Calculated properties

C dangling bond back-bonded to three Si atoms near the interface of SiO2 on the polar faces of 4H-SiC (model 3), 0.9 Å from the SiO2/4H-SiC(000-1) C-face interface (interface 2), on the 4H-SiC side / HSE06 (remark: one site in one model; shallow levels aren't counted) / stable charge state at the VBM of 4H-SiC 0.00 e / most stable charge state when EF lies at the CBM of 4H-SiC -1 e